Computed values

r2SCAN+rVV10 gives the reaction P(SiH3)3(g) + Cl* → P(SiH3)2* + SiH3Cl(g) (exchange with a surface group; the two bonds swap partners) at a surface Si atom on Cl-covered Si(001)-2×1 (2.36 nm² cell) a change in outward dipole moment per cell from the pre-reaction to the post-reaction surface (any gaseous product removed) of 0.20 e Å.
rev-vdW-DF2 gives a bilayer of GaSe-type GaInS2 (S-Ga-In-S from the bottom) on PtSe2 in AbC BaaB stacking (sites lettered from the bottom, anions in capitals, strained to a common lattice) (remark: not checked against measurements; sensitive to the choice of valence shells) an energy relative to AbC AccA stacking of -2.10 meV per unit cell and an interlayer spacing d (between the facing atomic planes) of 3.003 Å.